Simulation summary

[DFT-r2SCAN] AuZrGe in Pnma: colour CIELAB (L*) = 76, colour CIELAB (a*) = 1, colour CIELAB (b*) = 1, colour CIELAB (C*) = 1
[DFT-r2SCAN] Al2Au2AgCa in P-3m1: colour CIELAB (L*) = 84, colour CIELAB (a*) = -1, colour CIELAB (b*) = 10, colour CIELAB (C*) = 10